Computed values

At the r2SCAN level, boron substituting for carbon paired with an interstitial fluorine atom in 4H-SiC (most stable geometry for each charge state) (remark: not checked against measurements) shows a lowest eigenvalue of the elastic dipole tensor in charge state +1, with the Fermi level at the VBM (positive for lattice expansion) of 10.6 eV, an intermediate principal value of the elastic dipole tensor (positive = expansive) for charge state +1, Fermi level at the VBM of 17.3 eV and a maximum principal elastic dipole, charge +1, E_F − E_VBM = 0 (positive for expansion) of 30.7 eV.
According to r²SCAN-D4/SMD//B3LYP-D4, the aqueous-phase reaction [Ga(OH)₃(NH₂)]⁻ + H₂O → [Ga(OH)₄]⁻ + NH₃ (undissociated species, c = 1 mol/L, pure H2O as implicit solvent only) (remark: checked against only a few measurements) has a reaction Gibbs energy Δ_rG at 25 °C of -52.5 kJ mol⁻¹.
At the LAK on r²SCAN geometries level, an O atom (bonded to 3 In; 3.71 Å from the defect) at an O vacancy (charge 0; the missing O was bonded to 1 In, 1 Ga and 1 Zn; nearest metals Ga at 1.6 Å, Zn at 1.7 Å, In at 2.3 Å, In at 3.0 Å and Zn at 3.1 Å) in amorphous oxide with a metal composition of In:Ga:Zn = 4:2:3 (remark: such values missed their lab check; a learned potential made the glass) shows an electric quadrupole coupling constant C_Q of the O-17 nucleus of 3.66 MHz.
According to rev-vdW-DF2, the reaction CH3CN* → CH2CN* + H* on Co/Si-terminated CoSi(100) (remark: this method missed its lab check) has a transition-state energy relative to the adsorbed reactant of 1.07 eV and a transition-state energy referenced to the vapor-phase reactant of -0.24 eV.
According to PBE0-D3(BJ)//ωB97X-D3(BJ), the gas-phase dissociation BMe2(NSi2H6) → BMe2 + NSi2H6 (remark: not checked against measurements) has a BDE(0 K) of 5.59 eV.
According to r²SCAN+rVV10, Ge-substituted Hf₀.₅Zr₀.₅O₂ (monoclinic, P21/c) with a Ge cation fraction of 6.25% (coherent with the (111) plane of the polar phase at -2% biaxial strain, in its own most stable orientation, one SQS supercell (Hf₁₅Zr₁₅Ge₂O₆₄)) (remark: not checked against measurements; the monoclinic phase is strongly distorted) has an average clamped static dielectric constant of 20.9, an out-of-plane static dielectric constant at constant strain, long axis about 55° and twofold axis about 55° off the film normal, the normal lying in its acute angle of 19.6, a direction-averaged optical permittivity of 4.69, a smallest principal component of the clamped static dielectric tensor of 15.6, an intermediate principal static dielectric constant at constant strain of 20.8 and a highest principal component of the static clamped-strain permittivity of 26.3.
At the DD-PBE0 on HSE06 geometries level, phosphorus substituting for hafnium in monoclinic HfO₂ [#14] (charge 0, spin 1/2, about C1 symmetry, nucleus: P with 3 O at 1.57 to 1.59 Å, part of the defect and with the most spin) (remark: this charge is never the stable one) shows a local spin population from Voronoi analysis of 0.560 electrons.
According to HSE06-D3(BJ)//r²SCAN+rVV10, bis(ethylcyclopentadienyl)ruthenium adsorbed on a full inhibitor layer of acetic acid (bound by AcOH + OH* → C2H3O2* + H2O; 3.4 per nm²), less one molecule per cell, on OH-terminated amorphous SiO₂ (4.1 OH nm⁻²) (cell footprint 1.45 nm²) (remark: not checked against measurements; one patch of a glass that a learned potential made; the slab has a lower form) has an E_ads of the molecule (negative = bound) of -0.85 eV.
According to r²SCAN+rVV10, a C atom (in CHO2; bonded to H and 2 O) of reacted HCOOH (split into CHO2 (on Zr) and H (on O)) on ZrO₂(-111) (monoclinic, hydroxylated, bridging OH at 4.5 nm⁻²) (coverage 0.75 × 10¹⁴ cm⁻²) (remark: other products may be lower) has a bonded C–H distance of 1.10 angstrom, a smallest bond length d(C–O) of 1.24 angstrom, a maximum C–O bond length of 1.27 angstrom and a vertical offset Δz from the highest non-H atom of the pre-adsorption surface of 1.2 angstrom.
At the r2SCAN level, an interstitial phosphorus atom in zinc-blende CdS [#216] shows a nearest-neighbor P-S distance (charge state +3) of 2.10 angstrom, a nearest-neighbor P-S distance (charge state +2) of 2.05 angstrom, a nearest-neighbor P-S distance (charge state +1) of 2.18 angstrom, a nearest-neighbor P-S distance (charge state 0) of 2.06 angstrom and a nearest-neighbor P-S distance (charge state -1) of 2.09 angstrom.
At the r²SCAN+rVV10 level, the reaction Ge-O + H2O → Ge-OH + H-O of one molecule with one Ge-O bond in GeO₂ in non-crystalline form (at one 1.77 Å bond picked for a low transition state and for a low product, with the attacked Ge bonded to 4 O, and the leaving O to 2 Ge at an angle of 114° to the bond, at the transition state) (remark: a learned potential made the glass) shows a q_Bader(attacked Ge) of 2.52 e, a Bader charge on the leaving O atom of -1.22 e, a Bader charge q of the O from the incoming molecule of -1.25 e and a q_Bader(transferred H) of 0.64 e.
At the ωB97M-V/SMD//B3LYP-D4 with 12 explicit outer waters level, the aqueous [Ca(HO₂)(OH)(H₂O)₅] complex (pentagonal bipyramidal, singlet, ligand bound by 1 OH, protonated at coordinated O; ligand, in any protonation state: peroxide) shows a net IAO charge on the outer-sphere waters of -0.03 e.